DFT results

With LAK on r2SCAN geometries, we obtain for an In atom (bonded to 6 O; to 5 O without the defect; 2.57 Å from the defect) at interstitial H (charge +1; as a hydroxyl; nearest metals Zn at 2.3 Å, In at 2.6 Å, In at 2.6 Å, Zn at 2.6 Å and In at 3.0 Å) in amorphous In-Ga-Zn oxide (In:Ga:Zn = 4:2:3) (remark: such values missed their lab check, which had only other elements; a learned potential made the glass; the structure isn't a minimum in HSE06; includes a lasting rearrangement of the glass) a quadrupole coupling constant C_Q of ¹¹⁵In of 315 MHz.
With RPBE + Boltzmann transport with electron-phonon scattering, we obtain for L12 ZrRh3 (remark: the same calculation in r2SCAN missed its lab check) a resistivity due to electron-phonon scattering at 295 K of 13.6 uOhm cm and a carrier mean free path of the electrons at 295 K, as the ρλ product over the electron-phonon resistivity of 5.45 nm.
Calculations on the reaction 2 Ru(EtCp)2(g) + 3 SiH4(g) → Ru2Si3(s) + 8/3 cyclo[C(CHCH3)CHCHCHCH](g) + 8/3 C2H4(g) + 4 CH4(g) with ωB97M-V with measured sublimation enthalpies and rev-vdW-DF2's formation energy of the solid (remark: this method missed its lab check) yield an enthalpy of reaction at 298 K of -2.85 eV.
With r2SCAN, we obtain for an O atom (bonded to 2 Ga and 2 Zn; 3.98 Å from the defect) at interstitial H (charge -1; as a hydroxyl; nearest metals Zn at 2.1 Å, Ga at 2.4 Å, In at 2.5 Å, Zn at 2.6 Å and Zn at 2.7 Å) in amorphous InGaZnO4 (remark: not checked against measurements; a learned potential made the glass; metals trap two of the electrons, and in HSE06 such forms are almost never as stable as charge +1; includes a lasting rearrangement of the glass; without the cell's charged background, about 0.2 eV higher per unit of positive charge; with the core hole its sign may differ) an initial-state contribution to the O 1s binding energy shift from the average over O atoms in the defect-free film of 0.97 eV and an initial-state ΔBE(O 1s) vs. the same atom without the defect of 0.27 eV.
With rev-vdW-DF2//r2SCAN+rVV10, we obtain for HfCp(NMe2)3 adsorbed on fluorinated wurtzite ZnO(10-10), with 11.9 F per nm² (molecular adsorption, coverage 0.50 nm⁻²) (remark: not checked against measurements; the surface is metastable, as it has a lower form; a bond of the surface opens) an adsorption energy E_ads (negative = exothermic) of -2.17 eV.
With r2SCAN+rVV10, we obtain for PH3 on (1×1)-H/Ru(0001), H at fcc sites (molecular adsorption, coverage 0.99 nm⁻²) a Q_Bader(adsorbate), net of 0.29 e and a ΔWF on adsorption of -0.85 eV.
With optB88-vdW//r2SCAN+rVV10, we obtain for the reaction O-H* + Ru(tmm)(CO)3 → O-Ru(CO)3(tmm·H)* (Ru(tmm)(CO)3 = tricarbonyl(trimethylenemethane)ruthenium) at a full inhibitor layer of aniline (bound by aniline + OH* → C6H6N* + H2O; 4.5 per nm²) on amorphous Al2O3 with 7.2×10¹⁴ OH/cm² (surface cell area 1.11 nm²) (remark: not checked against measurements; from a constrained structure, not a true saddle; one patch of a glass that a learned potential made; the slab has a lower form) a TS energy relative to separated reactants of 8.07 eV, an energy barrier with respect to the adsorbed state of 8.68 eV and an ETS(inhibited) − ETS(uninhibited), each at its best site of 7.68 eV.
Calculations on an adatom of Si on free-standing monolayer 2H-WSe2 with rev-vdW-DF2 (remark: not checked against measurements) yield a formation energy when neutral (from diamond-structure Si) of 3.43 eV.
With harmonic transition-state theory on RPBE//rev-vdW-DF2, we obtain for the reaction Mo(OH)Cl4* → MoOCl4* + H* on Mo(321) a log10(kf/s⁻¹) at 200 °C of 6.5, a log10(kf/s⁻¹) at 300 °C of 7.7, a log10(kf/s⁻¹) at 400 °C of 8.6 and a lg(k_rev/s⁻¹) at 300 °C, site-normalised, unit coverages of -2.3.
Calculations on Ti-substituted Hf0.5Zr0.5O2 (monoclinic, P21/c) with a Ti cation fraction of 6.25% (fully relaxed, single Hf15Zr15Ti2O64 SQS) with r2SCAN+rVV10 yield an ECN of Ti of 5.8, a mean Ti bond length of 2.011 Å, an ECN of Hf of 6.8, a mean Hf bond length of 2.127 Å, an ECN of Zr of 6.7 and a mean Zr bond length of 2.137 Å.
With r2SCAN+rVV10, we obtain for an isolated Bi atom on unsupported graphene with a divacancy whose rim has 4 C sites occupied by O (relaxed adsorption geometry) (remark: this method missed its lab check) a vertical distance from the sheet midplane of 3.24 Å.
Calculations on gaseous c-C4HF7 (name: heptafluorocyclobutane) with ωB97X-D3(BJ) yield a shortest C–F bond length of 1.341 Å, a max. C-F bond distance of 1.352 Å, a length of the shortest C-C bond of 1.550 Å, a C-C bond length (max.) of 1.565 Å and a length of the C–H bond of 1.094 Å.
Calculations on the reaction Al(CH3CH(CH2)CH3)2(N(CH3)2)* → Al(CH3CH(CH2)CH3)(N(CH3)2)* + CH3CH(CH2)CH3* on Al/Sc-terminated Al3Sc(111) with harmonic transition-state theory on RPBE//rev-vdW-DF2 yield a log10(kf/s⁻¹) at 200 °C of 7.0, a log10(kf/s⁻¹) at 300 °C of 8.1, a log10(kf/s⁻¹) at 400 °C of 8.8, a lg(k_rev/s⁻¹) at 300 °C, site-normalised, unit coverages of 4.6 and a log10 of the probability of reaction per surface impingement from the gas at 300 °C of -11.7.
With PBEsol on HSE06 geometries, we obtain for an O dangling bond (backed by one Si) with Cl in place of the O (charge 0; 4.0 Å into the amorphous SiO2 from the interface; nearest its centre are Cl at 0.0 Å, Si at 2.0 Å and O at 2.9 Å) in a stack of SiO2 on Si(001) (remark: atoms' shifts narrowly missed their lab check; one small model of the interface) a defect-induced initial-state O 1s binding-energy shift averaged over 2 atoms 3.6 Å from the defect center of 0.10 eV, an initial-state Si 2p core-level shift (CLS) in binding energy due to the defect for a single atom at 3.6 Å from its centre (lower in value of 2 inequivalent sites there) of -0.12 eV, a mean initial-state Si 2p core-level shift (CLS) in binding energy due to the defect for 2 atoms at 3.6 Å from its centre (higher in value of 2 inequivalent sets there) of -0.03 eV, a defect-induced initial-state Si 2p binding-energy shift averaged over 2 atoms 3.9 Å from the defect center of 0.10 eV and a change in initial-state O 1s binding energy caused by the defect at one atom 3.9 Å from its centre of -0.06 eV.
With r2SCAN+rVV10, we obtain for monoclinic HfO2, space group P21/c, doped with barium (3.12% of cation sites) and containing 1.56% compensating oxygen vacancies (in-plane lattice fixed to the polar phase's (001) plane at -3% biaxial strain, most stable orientation of this phase, one Hf31BaO63 special quasirandom structure) (remark: not checked against measurements) an energy relative to the polar orthorhombic Pca2_1 film of -22.0 meV per formula unit.
With PBEsol, we obtain for polar orthorhombic (Pca21) ZrO2 with Ga on 6.25% of the cation sites and Ta on 6.25% of the cation sites (zero stress, single Zr28Ga2Ta2O64 SQS, homogeneous polarization switching via the tetragonal phase) (remark: the same calculation in r2SCAN+rVV10 missed its lab check; real films switch at far lower fields) a homogeneous-switching coercive field from the path's steepest slope, forward of 5.3 MV/cm and an intrinsic coercive field for backward switching, from the steepest slope of the energy path of 7.5 MV/cm.
With r2SCAN+SOC + Boltzmann transport, we obtain for C15 Al2La (remark: the same calculation in r2SCAN missed its lab check; the mean free path is too short for Boltzmann transport to be reliable) a carrier mean free path of the electrons at 295 K, as the ρλ product over the electron-phonon resistivity of 3.18 nm and a current-weighted electron mean free path at 295 K of 3.84 nm.
With rev-vdW-DF2, we obtain for SiCl(ads) on Co(0001) (supercell area of 0.85 nm²) (remark: the program warned about an electronic state) a surface work function at 8.2 adsorbates/nm² of 5.00 eV and a Δq_Bader per adsorbate (mean, negative for electron gain) at 8.2 nm⁻² of 0.37 e.
Calculations on Sc on Ga's site in beta-Ga2O3 in C2/m (octahedral Ga site, neutral, 1e20 defects/cm³, averaged over directions) with PBEsol (partly with r2SCAN force constants) + T-matrix and Boltzmann transport (remark: the same calculation in r2SCAN missed its lab check) yield a kL (T = 300 K, boundary scattering length 20 nm) of 5.67 W/(m·K), a kL (T = 300 K, boundary scattering length 100 nm) of 9.21 W/(m·K) and a kL (T = 300 K, boundary scattering length 1000 nm) of 13.8 W/(m·K).
With ωB97M-V//ωB97X-D3(BJ), we obtain for the unimolecular decomposition HfO(OH)2⁻ → O + Hf(OH)2⁻ in vacuum (remark: not checked against measurements) a dissociation energy D_0 of 7.95 eV.
Calculations on interstitial Pt in PtAl in P213 with r2SCAN (remark: not checked against measurements) yield a migration volume of -0.9 Å3, a Vineyard prefactor of 8.7 THz and an imaginary mode frequency at the transition state (absolute value) of 1.3 THz.
Calculations on a free-standing (001) film of 6 cation layers cut from non-polar orthorhombic (Pbcn) ZrO2 (indexed on a 5.0 × 5.6 × 5.2 Å cell, with 1 H2O taken up on each face per 28 Å² cell) with r2SCAN+rVV10 (remark: not checked against measurements; the Pbcn crystal isn't quite a minimum; it may have no barrier to the lower form; only metastable) yield an energy measured from the monoclinic (P21/c) bulk and a reservoir of free H2O at 0 K of 404.0 meV per cation and an energy relative to the most stable structure found for this film of 62 meV per cation.
Calculations on the reaction [C7H7N]H* + HfCl4 → [C7H7N]HfCl3* + HCl at a full inhibitor layer of p-toluidine (bound by toluidine → C7H8N* + ½ H2; 2.0 per nm²) on bare W(110) (1.48 nm² cell) with r2SCAN+rVV10 yield a partial charge of the reacting N atom at the transition state from Bader analysis of -1.29 e, a partial charge of the reacting H atom at the transition state from Bader analysis of 0.37 e, a partial charge of the reacting Hf atom at the transition state from Bader analysis of 2.40 e and a partial charge of the reacting Cl atom at the transition state from Bader analysis of -0.49 e.
Calculations on Ba4Bi3 in I-43d, no. 220 (crystal structure from r2SCAN) with PBEsol (remark: without dispersion, so weakly bound layers or chains may lie too far apart) yield a ballistic conductance per unit area across the (001) plane of 0.169 ×10¹⁵ S/m², a ballistic conductance per unit area across the (110) plane of 0.164 ×10¹⁵ S/m² and a ballistic conductance per unit area across the (111) plane of 0.165 ×10¹⁵ S/m².
Calculations on an Al atom (bonded to 5 O at 1.76 to 2.20 Å; 3.9 Å into the amorphous Al2O3 from the interface at the N face (000-1) of GaN) in a stack of Al2O3 on GaN(0001) with HSE06 (remark: one small model of the interface; the glass has partly ordered) yield a ground-state Al partial charge from intrinsic atomic orbitals of 1.32 e.
With transition-state theory on r2SCAN+rVV10, we obtain for the reaction O-H* + HfI4 → O-HfI3* + HI at a full inhibitor layer of butanethiol (bound by BuSH + OH* → C4H9S* + H2O; 3.3 per nm²) on amorphous HfO2 with 6.7×10¹⁴ OH/cm² (1.19 nm² surface unit cell, gas-phase pressure of 10 Pa) (remark: not checked against measurements; one patch of a glass that a learned potential made; with estimated vibrations) a log10 of the net rate per site in s⁻¹ at 150 °C, for this reaction in the absence of competing ones of -4.7, a log10 of the net rate per site in s⁻¹ at 250 °C, for this reaction in the absence of competing ones of -4.0 and a log10 of the net rate per site in s⁻¹ at 350 °C, for this reaction in the absence of competing ones of -3.7.
Calculations on Gd on La's site in hexagonal La2O3 in P-3m1 with r2SCAN with HSE06 band edges (remark: a further charge may be stable) yield a lowest value of q among the stable charge states of -1 e.
Calculations on a free-standing (100) slab, 0.42 nm thick, of cobalt aluminide (CoAl) in Pm-3m, no. 221 (3 atomic planes, top and bottom surfaces terminated by aluminum) with r2SCAN on rescaled PBEsol geometries yield an electronic density of states at the Fermi energy, N(EF) of 0.330 states/(eV atom).
With transition-state theory on ωB97M-V//r2SCAN+rVV10, we obtain for the reaction N-H* + Ru(tmm)(CO)3 → N-Ru(CO)3(tmm·H)* (Ru(tmm)(CO)3 = tricarbonyl(trimethylenemethane)ruthenium) at a full inhibitor layer of benzotriazole (bound by benzotriazole + NH2* → C6H4N3* + NH3; 3.4 per nm²), less one molecule per cell, on a-Si3N4 with 4.3 NH2/nm² and 4.3 NH/nm² (1.16 nm² surface unit cell, gas-phase pressure of 10 Pa) (remark: not checked against measurements; from a constrained structure, not a true saddle; its edge-sharing tetrahedra may be unusually reactive; one patch of a glass that a learned potential made; the product can fall back, so it assumes a further step that takes 1 s; the slab has a lower form; the true top may be higher; with estimated vibrations) a log10 of the net rate per site in s⁻¹ at 150 °C, for this reaction in the absence of competing ones of -16.3, a log10 of the net rate per site in s⁻¹ at 250 °C, for this reaction in the absence of competing ones of -15.8 and a log10 of the net rate per site in s⁻¹ at 350 °C, for this reaction in the absence of competing ones of -15.4.
Calculations on LaCu4P3 in P4/nmm, no. 129 (crystal structure from r2SCAN) with LAK yield a ballistic conductance per unit area across the (001) plane of 0.162 ×10¹⁵ S/m², a ballistic conductance per unit area across the (100) plane of 0.214 ×10¹⁵ S/m², a ballistic conductance per unit area across the (110) plane of 0.230 ×10¹⁵ S/m², a ballistic conductance per unit area across the (101) plane of 0.222 ×10¹⁵ S/m² and a ballistic conductance per unit area across the (111) plane of 0.233 ×10¹⁵ S/m².
Calculations on the gas-phase dissociation GaMeCl2⁻ → GaMeCl⁻ + Cl with ωB97M-V//ωB97X-D3(BJ) (remark: not checked against measurements) yield a dissociation energy D_0 of 3.60 eV.
With HSE06 ΔSCF on r2SCAN+rVV10 geometries, we obtain for an O atom (in C3H6O; bonded to C, and to Si of the surface) of reacted acetone (turned into C4H9O (with CH3 from the slab, on Si)) on amorphous SiO2 with a surface Si-CH3 density of 4.1 nm⁻² (adsorbed at an areal density of 0.69/nm²) (remark: its lab check passed, but had no case like this; one small patch, and a learned potential made the glass; other products may be lower) a binding energy Eb of the oxygen 1s level with respect to the vacuum level of the surface without adsorbates (calibrated to one measured line) of 536.97 eV and an EB(O 1s) − EB(substrate O 1s) of -0.30 eV.